DFT results

Within transition-state theory on ωB97M-V//r²SCAN+rVV10, the reaction Ru(dmpd)* + H2 → RuH(dmpd)* + H* (with that H on an atom that held the fragment) on Ru(dmpd)2-dosed a-HfO₂, 6.7 OH/nm², i.e. O-H* + Ru(dmpd)2 → O-Ru(dmpd)* + Hdmpd (1.19 nm² supercell, gas pressure 10 Pa) (remark: not checked against measurements; one patch of a glass that a learned potential made; the precursor's own reaction is doubtful; the product can fall back, so it assumes a further step that takes 1 s; the product is barely a minimum) is found to have a log₁₀ of the net reaction rate per surface site (s⁻¹) at 150 °C, side reactions ignored of -17.5, a log₁₀ of the net reaction rate per surface site (s⁻¹) at 250 °C, side reactions ignored of -16.3, a log₁₀ of the net reaction rate per surface site (s⁻¹) at 350 °C, side reactions ignored of -15.4 and a log₁₀ of the net reaction rate per surface site (s⁻¹) at 450 °C, side reactions ignored of -14.8.
The reaction HfCl4 → HfCl3* + Cl* at a full inhibitor layer of butanethiol (bound by BuSH → C4H9S* + ½ H2; 6.1 per nm²), less one molecule per cell, on bare (110) face of tungsten (1.48 nm² supercell, gas pressure 10 Pa) was studied in transition-state theory on r²SCAN+rVV10 (remark: not checked against measurements; from a constrained structure, not a true saddle; the inhibitors move aside, over an unknown barrier; the product can fall back, so it assumes a further step that takes 1 s; the reference layer relaxed to a lower form; the top may be a constrained point on the way into the layer; the top of the way in, as none of the reaction's own was located; with estimated vibrations), where its log₁₀ of the net reaction rate per surface site (s⁻¹) at 150 °C, side reactions ignored equals -8.4, its log₁₀ of the net reaction rate per surface site (s⁻¹) at 250 °C, side reactions ignored equals -6.9 and its log₁₀ of the net reaction rate per surface site (s⁻¹) at 350 °C, side reactions ignored equals -6.9.
Within transition-state theory on rev-vdW-DF2//r²SCAN+rVV10, the reaction [C6H6N]* + Ir(MeCp)(chd) → MeCp* + [C6H6N]Ir(chd) (Ir(MeCp)(chd) = (1,3-cyclohexadiene)(methylcyclopentadienyl)iridium) at a full inhibitor layer of aniline (bound by aniline → C6H6N* + ½ H2; 5.4 per nm²), less one molecule per cell, on bare (111) face of copper (1.48 nm² supercell, gas pressure 10 Pa) (remark: not checked against measurements; an inhibitor lifts off the surface, over an unknown barrier; from a constrained structure, not a true saddle; includes a rearrangement of the surface; the products lie above the transition state; the top may be a constrained point on the way into the layer; with estimated vibrations) is found to have a log₁₀ of the net reaction rate per surface site (s⁻¹) at 150 °C, side reactions ignored of -24.1, a log₁₀ of the net reaction rate per surface site (s⁻¹) at 250 °C, side reactions ignored of -19.1 and a log₁₀ of the net reaction rate per surface site (s⁻¹) at 350 °C, side reactions ignored of -15.9.
The reaction O-H* + Ru(EtCp)(dmpd) → O-Ru(EtCp)* + Hdmpd (Ru(EtCp)(dmpd) = (2,4-dimethylpentadienyl)(ethylcyclopentadienyl)ruthenium) at a full inhibitor layer of butylphosphonic acid (bound by BuPO3H2 + OH* → PC4H10O3* + H2O; 0.7 per nm²) on methylated amorphous SiO₂ as a model for SiOCH, with 2.8 Si–CH₃ nm⁻² and 1.4 OH nm⁻² (1.45 nm² supercell, gas pressure 10 Pa) was studied in transition-state theory on HSE06-D3(BJ)//r²SCAN+rVV10 (remark: not checked against measurements; from a constrained structure, not a true saddle; one patch of a glass that a learned potential made; the slab may have a lower form; the top may be a constrained point on the way into the layer; with estimated vibrations), where its log₁₀ of the net reaction rate per surface site (s⁻¹) at 150 °C, side reactions ignored equals -17.1, its log₁₀ of the net reaction rate per surface site (s⁻¹) at 250 °C, side reactions ignored equals -14.0 and its log₁₀ of the net reaction rate per surface site (s⁻¹) at 350 °C, side reactions ignored equals -12.0.
Within transition-state theory on rev-vdW-DF2//r²SCAN+rVV10, the reaction Mo(CO)6 → Mo(CO)5* + CO* at a full inhibitor layer of CF3COOH (bound by CF3COOH → C2O2F3* + ½ H2; 5.6 per nm²), less one molecule per cell, on clean TiN(100) (1.78 nm² supercell, gas pressure 10 Pa) (remark: not checked against measurements; from a constrained structure, not a true saddle; the product can fall back, so it assumes a further step that takes 1 s; with estimated vibrations) is found to have a log₁₀ of the net reaction rate per surface site (s⁻¹) at 150 °C, side reactions ignored of -24.4, a log₁₀ of the net reaction rate per surface site (s⁻¹) at 250 °C, side reactions ignored of -22.8 and a log₁₀ of the net reaction rate per surface site (s⁻¹) at 350 °C, side reactions ignored of -21.7.
The reaction Ru(EtCp)2 → C14H17Ru* + H* (by C-H scission, on the surface's metal atoms; Ru(EtCp)2 = bis(ethylcyclopentadienyl)ruthenium) at a full inhibitor layer of butanethiol (bound by BuSH → C4H9S* + ½ H2; 5.7 per nm²), less one molecule per cell, on (2×2) oxygen-covered Ru(0001) surface (¼ ML in threefold hcp sites) (1.76 nm² supercell, gas pressure 10 Pa) was studied in transition-state theory on r²SCAN+rVV10 (remark: not checked against measurements; an unconfirmed saddle; assumes that the H is carried off; the reference layer relaxed to a lower form; with estimated vibrations), where its log₁₀ of the net reaction rate per surface site (s⁻¹) at 150 °C, side reactions ignored equals -11.4, its log₁₀ of the net reaction rate per surface site (s⁻¹) at 250 °C, side reactions ignored equals -9.4 and its log₁₀ of the net reaction rate per surface site (s⁻¹) at 350 °C, side reactions ignored equals -8.0.